Simulation summary

G0W0@ωB97X-D3(BJ)//ωB97X-D3(BJ) predicts that gaseous WOCl4(thf) (name: tetrachlorooxo(tetrahydrofuran)tungsten) (remark: not checked against measurements) has an EB of occupied level 13 (numbered from the HOMO, degenerate levels grouped) of 14.6 eV, an EB of occupied level 14 (numbered from the HOMO, degenerate levels grouped) of 14.7 eV, an EB of occupied level 15 (numbered from the HOMO, degenerate levels grouped) of 14.8 eV, an EB of occupied level 16 (numbered from the HOMO, degenerate levels grouped) of 15.1 eV, an EB of occupied level 17 (numbered from the HOMO, degenerate levels grouped) of 15.7 eV and an EB of occupied level 18 (numbered from the HOMO, degenerate levels grouped) of 15.9 eV.
G0W0@ωB97X-D3(BJ)//ωB97X-D3(BJ) predicts that gaseous RhMeF2 (name: difluoro(methyl)rhodium) (remark: not checked against measurements) has an EB of occupied level 13 (numbered from the HOMO, degenerate levels grouped) of 15.6 eV, an EB of occupied level 14 (numbered from the HOMO, degenerate levels grouped) of 15.7 eV, an EB of occupied level 15 (numbered from the HOMO, degenerate levels grouped) of 15.8 eV, an EB of occupied level 16 (numbered from the HOMO, degenerate levels grouped) of 16.3 eV, an EB of occupied level 17 (numbered from the HOMO, degenerate levels grouped) of 16.4 eV and an EB of occupied level 18 (numbered from the HOMO, degenerate levels grouped) of 16.8 eV.
G0W0@ωB97X-D3(BJ)//ωB97X-D3(BJ) predicts that gaseous PCl2(OtBu) (name: (tert-butoxy)dichlorophosphine) has an EB of occupied level 13 (numbered from the HOMO, degenerate levels grouped) of 14.8 eV, an EB of occupied level 14 (numbered from the HOMO, degenerate levels grouped) of 15.0 eV, an EB of occupied level 15 (numbered from the HOMO, degenerate levels grouped) of 16.1 eV, an EB of occupied level 16 (numbered from the HOMO, degenerate levels grouped) of 16.7 eV and an EB of occupied level 17 (numbered from the HOMO, degenerate levels grouped) of 18.0 eV.
G0W0@ωB97X-D3(BJ)//ωB97X-D3(BJ) gives gaseous CoMe(CO) (name: carbonyl(methyl)cobalt) (remark: not checked against measurements) an EB of occupied level 13 (numbered from the HOMO, degenerate levels grouped) of 16.6 eV, an EB of occupied level 14 (numbered from the HOMO, degenerate levels grouped) of 19.7 eV, an EB of occupied level 15 (numbered from the HOMO, degenerate levels grouped) of 20.8 eV and an EB of occupied level 16 (numbered from the HOMO, degenerate levels grouped) of 35.6 eV.
G0W0@ωB97X-D3(BJ)//ωB97X-D3(BJ) predicts that gaseous WOCl4(OH2) (name: aquatetrachlorooxotungsten) (remark: not checked against measurements) has an EB of occupied level 13 (numbered from the HOMO, degenerate levels grouped) of 15.1 eV, an EB of occupied level 14 (numbered from the HOMO, degenerate levels grouped) of 15.3 eV, an EB of occupied level 15 (numbered from the HOMO, degenerate levels grouped) of 17.3 eV, an EB of occupied level 16 (numbered from the HOMO, degenerate levels grouped) of 20.7 eV, an EB of occupied level 17 (numbered from the HOMO, degenerate levels grouped) of 24.9 eV and an EB of occupied level 18 (numbered from the HOMO, degenerate levels grouped) of 25.5 eV.
G0W0@ωB97X-D3(BJ)//ωB97X-D3(BJ) predicts that gaseous Ta(NEt)F3 (name: (ethylimido)trifluorotantalum) (remark: not checked against measurements) has an EB of occupied level 13 (numbered from the HOMO, degenerate levels grouped) of 23.1 eV, an EB of occupied level 14 (numbered from the HOMO, degenerate levels grouped) of 26.6 eV and an EB of occupied level 15 (numbered from the HOMO, degenerate levels grouped) of 36.1 eV.
G0W0@ωB97X-D3(BJ)//ωB97X-D3(BJ) gives gaseous RhO(OH) (name: hydroxooxorhodium) (remark: not checked against measurements) an EB of occupied level 13 (numbered from the HOMO, degenerate levels grouped) of 17.1 eV, an EB of occupied level 14 (numbered from the HOMO, degenerate levels grouped) of 28.2 eV, an EB of occupied level 15 (numbered from the HOMO, degenerate levels grouped) of 29.6 eV and an EB of occupied level 16 (numbered from the HOMO, degenerate levels grouped) of 30.4 eV.